DFT results

1. Hg2Ga2S3Te (#156), at a pressure of 1 GPa: MGGAC density of states within about 0.2 eV of the Fermi level 0.523 states/eV per atom
2. MgZnGeS4 (I-4), +1.2% uniaxial strain along [110]: HSE06 computed band gap 3.49 eV
3. RbKAuAs (P21/m): r2SCAN+D3(BJ) formation energy -0.61 eV/atom
4. AuAlS2 (Ibam): rev-vdW-DF2 volume 21.4 Å³/atom